Calculated properties

According to r2SCAN+rVV10, BiSn₂Ga(112̄0) (space group R3m) has a surface energy of 0.67 J/m2. According to r2SCAN, Al₂Ni₅Fe(100) (space group Cmmm) has a surface energy of 2.42 J/m2. At the r2SCAN level, GaScCaO₄(101̄1) (space group R3m) shows a surface energy of 0.83 J/m2. According to PBEsol, ordered TiGe₁.₅Si₀.₅(001) (space group Pmma) has a surface energy of 1.33 J/m2. According to r2SCAN, germanium monoxide(010) (space group P2₁2₁2₁) has a surface energy of 0.26 J/m2. According to r2SCAN, Ru₃MnTi₄(113) (space group P4/mmm) has a surface energy of 2.78 J/m2. According to r2SCAN, RhAl₁₅Y₁₆O₄₈(011̄) (space group P1̄) has a surface energy of 1.72 J/m2. At the r2SCAN level, AgGeSiP₃(133̄) (space group Cc) shows a surface energy of 0.71 J/m2.